bare TiN film surface, (100) orientation, reaction NH3 → NH2* + H* (dissociative adsorption), 1.16 nm² cell
functional: transition-state theory on RPBE//r2SCAN+rVV10
remark: r2SCAN+rVV10 missed its lab check on barriers; its electronic state is in doubt
log10 of the rate of crossing the barrier in s⁻¹ (from the gas at 1 Torr, per free site, 200 °C): -4.9
log10 of the rate of crossing the barrier in s⁻¹ (from the gas at 1 Torr, per free site, 300 °C): -3.6
log10 of the rate of crossing the barrier in s⁻¹ (from the gas at 1 Torr, per free site, 400 °C): -2.7
log10 of the rate constant of crossing the barrier in s⁻¹ (from the adsorbed state, 100 °C): -0.9
log10 of the rate constant of crossing the barrier in s⁻¹ (from the adsorbed state, 200 °C): 1.8
log10 of the rate constant of crossing the barrier in s⁻¹ (from the adsorbed state, 300 °C): 3.6